{"formula": "HfTaSe4", "sg": "P2/m", "case": "sheet, 1 layer", "xc": "PBEsol", "remark": "doubtful: the k-mesh, or the interpolation on it, may be too coarse", "density of states within about 0.2 eV of the Fermi level [states/eV per atom]": 0.390}